DFT results

* OH-terminated m-HfO2(-111) (terminal OH: 2.3 nm⁻², bridging OH: 2.3 nm⁻²), Hf atom (in C2H7HfO3; bonded to 3 O, and to 2 O of the surface) of the adsorbed product of the step O-Hf(OMe)3* + H2O → O-Hf(OH)(OMe)2* + MeOH (earlier: Hf(OMe)4 monomer binds at O-H and loses OMe as MeOH), coverage 0.76 per nm²: HSE06 ΔSCF on r2SCAN+rVV10 geometries (remark: its lab check passed, but had no case like this; its calibration, in a metal, may not carry over; the product may have lower forms; less sure for a transition metal in a compound) core-level Hf 4f7/2 binding energy (from the vacuum level of the adsorbate-free surface, calibrated to one measured line) 21.47 eV